Computed values

With HSE, we obtain for a (100)-oriented Rb2CdF2Cl2 surface in I4/mmm, #139 (film thickness 9.1 Å) an EA of 1.86 eV. Calculations on a (11-20)-oriented HgSnSe surface in P3m1, #156 (film thickness 8.3 Å) with HSE yield an EA of 3.33 eV. Calculations on a (11-20)-oriented ordered InP0.5As0.25Sb0.25 surface in P3m1, #156 (film thickness 6.4 Å) with vdW-DF2 yield an EA of 4.57 eV. With GGA-PBEsol, we obtain for a (010)-oriented YWN3 surface in Ama2, #40 (film thickness 7.2 Å) an EA of 3.12 eV. Calculations on a (110)-oriented ZnHfN2 surface in I-42d, #122 (film thickness 8.3 Å) with HSE yield an EA of 2.34 eV. With r2SCAN+rVV10, we obtain for a (100)-oriented CaCu2GeS4 surface in I-42m, #121 (film thickness 5.8 Å) an EA of 3.66 eV. Calculations on the (11-20) surface of MgCdSSe in P3m1 (10.4 Å film) with mBEEF yield an EA of 3.75 eV. With HSE, we obtain for a (100)-oriented film of Sr2ZnPAs (thickness ≈ 14 Å, indices referred to the ordered cell, N substituted for the outermost P) an EA of 1.89 eV. With GGA-PBEsol, we obtain for a (11-20)-oriented ordered Cs0.5K0.5CdSb surface in P-3m1, #164 (film thickness 4.8 Å) an EA of 2.23 eV. With r²SCAN, we obtain for a (11-20)-oriented HgAsP surface in R3m, #160 (film thickness 7.0 Å) an EA of 4.62 eV. Calculations on a free-standing 2D crystal of CdClI in P21/m, #11 (number of layers: 3) with r2SCAN+D3(BJ)+SOC yield an EA of 3.52 eV. With HISS, we obtain for a (001)-oriented low-temperature orthorhombic NaCN surface in Pmmn, #59 (film thickness 4.9 Å) an EA of 1.63 eV.